Computed values

compound	space group	system	functional	remark	cell spin magnetic moment [μ_B]
MnPd14Au	P4/mmm	Cd substituting for Pd (site 3 of 5), 1 in 28	HSE12s	doubtful	17.61